[HSE06 hybrid DFT] KBrI2 [P63/mmc]: calculated VBM–CBM gap = 2.57 eV
[r2SCAN0] CdAl4As4S [R3m], +1.5% (0001) biaxial strain, out-of-plane dimension fixed: calculated VBM–CBM gap = 3.22 eV
[HSE06 hybrid DFT] YNiHgGe2 [I-4m2], (001) in-plane biaxial strain of +2.25%: calculated VBM–CBM gap = 0.00 eV
[PBEsol0] CdMg4SeTe4 [I4/mmm], at 4 GPa: calculated VBM–CBM gap = 1.39 eV
[GW (G₀W₀@r2SCAN)] Ge3Si11 [I-4m2], at the lattice parameters of Sn3Si11: calculated VBM–CBM gap = 1.16 eV
[evGW@r2SCAN] chlorogermane [Cmc21], at 3 GPa: calculated VBM–CBM gap = 8.14 eV
[OFR2] CdMg2S3 [Cc]: calculated VBM–CBM gap = 2.63 eV
[r2SCANh] GaAl2B2N5 [R3m], -0.75% biaxial strain in the (0001) plane: calculated VBM–CBM gap = 3.67 eV
[r2SCAN meta-GGA] LaNbS4 [C2/c]: calculated VBM–CBM gap = 0.81 eV
[PBEsol+DMFT] TaFeRh2 [P4/mmm]: calculated VBM–CBM gap = 0.00 eV
[HSE06 hybrid DFT] TiRh2 [P2/m]: calculated VBM–CBM gap = 0.00 eV
[HSE06 hybrid DFT] MgLa2GeO6 [R-3], +3% strain applied along the [11-20] axis: calculated VBM–CBM gap = 5.90 eV
[HSE06 hybrid DFT] Cd2HgS3 [Cmc21]: calculated VBM–CBM gap = 1.62 eV
[vdW-DF3-opt1] In2BiSbS2 [Cm], -2% uniaxial strain along [010]: calculated VBM–CBM gap = 0.61 eV
[DSH] ordered Cd0.5Zn0.5Se0.25S0.75 [C2], at the lattice parameters of Mg2Zn2SeS3: calculated VBM–CBM gap = 3.04 eV
[DSH] Mg3CdHg2Se6 [C2/m]: calculated VBM–CBM gap = 2.15 eV
[DFT (PBEsol)] ordered Hg0.25Cd0.75O [Pmmm], -1.5% strain applied along the [010] axis: calculated VBM–CBM gap = 0.00 eV
[HSE06 hybrid DFT] perovskite potassium zinc fluoride [Pm-3m], (001) in-plane biaxial strain of -1.5%: calculated VBM–CBM gap = 6.24 eV
[HSE06 hybrid DFT] CaGeTe2 [R-3m]: calculated VBM–CBM gap = 2.09 eV
[HSE06 hybrid DFT] calcium selenate [I-4]: calculated VBM–CBM gap = 6.24 eV
[DD-r2SCANH] orthorhombic cesium lead bromide [Pnma], +0.8% strain applied along the [010] axis: calculated VBM–CBM gap = 4.73 eV
[rev-vdW-DF2] NaIn2GaI4 [P2/m], uniaxially strained by +1.5% along [001], zero transverse strain: calculated VBM–CBM gap = 1.41 eV
[DFT (PBEsol)] TbY2Si6 [R-3m] (remark: not the ground state): calculated VBM–CBM gap = 0.00 eV
[HSE06 hybrid DFT] Au3VSe4 [P-43m]: calculated VBM–CBM gap = 1.25 eV